Ga₃NP₂ (space group No. 119), V_P× defect, 30-atom cell by r2SCAN -> mean outward displacement of first-shell atoms from the defect site -0.269 angstrom, maximum change in position of a host atom 0.425 angstrom
YScAuAg (space group No. 216), V_Sc× defect, 32-atom cell by r2SCAN -> mean outward displacement of first-shell atoms from the defect site 0.195 angstrom, maximum change in position of a host atom 0.218 angstrom
TaMn4Zn (space group F-43m), neutral Mn-on-Zn antisite, 24-atom cell by PBEsol (remark: doubtful) -> mean outward displacement of first-shell atoms from the defect site -0.005 angstrom, maximum change in position of a host atom 0.013 angstrom
SrIr2Zn (space group R-3m), neutral Zn vacancy, 32-atom cell by r2SCAN -> mean outward displacement of first-shell atoms from the defect site -0.077 angstrom, maximum change in position of a host atom 0.077 angstrom
Fe₅Ge (space group No. 164), V_Ge× defect, 36-atom cell by r2SCAN -> mean outward displacement of first-shell atoms from the defect site -0.150 angstrom, maximum change in position of a host atom 0.150 angstrom
La₂Pd₂PAsO₂ (space group No. 99), V_La× defect (site 1 of 2), 32-atom cell by r2SCAN -> mean outward displacement of first-shell atoms from the defect site 0.280 angstrom, maximum change in position of a host atom 0.283 angstrom
Cs₂PtSSe (space group No. 44), V_Pt× defect, 35-atom cell by r2SCAN -> mean outward displacement of first-shell atoms from the defect site 0.326 angstrom, maximum change in position of a host atom 0.436 angstrom
laurionite-type BaHOCl, V_O× defect, 32-atom cell by r2SCAN -> mean outward displacement of first-shell atoms from the defect site -1.053 angstrom, maximum change in position of a host atom 1.064 angstrom
In₉SnBi₂ (space group No. 123), V_In× defect (site 4 of 4), 24-atom cell by PBEsol -> mean outward displacement of first-shell atoms from the defect site -0.071 angstrom, maximum change in position of a host atom 0.246 angstrom
URuB4 (space group Cmmm), neutral B vacancy (site 2 of 3), 24-atom cell by PBEsol -> mean outward displacement of first-shell atoms from the defect site 0.148 angstrom, maximum change in position of a host atom 0.151 angstrom
Ba₂AgZn₃Sn₄ (space group No. 115), Sn_Zn× defect (4-fold site), 30-atom cell by r2SCAN -> mean outward displacement of first-shell atoms from the defect site 0.146 angstrom, maximum change in position of a host atom 0.147 angstrom
Ta₄V₃ (space group No. 191), Vac_V× defect, 28-atom cell by r2SCAN (remark: doubtful: the result may have an error that comes from the set-up or the analysis) -> mean outward displacement of first-shell atoms from the defect site -0.076 angstrom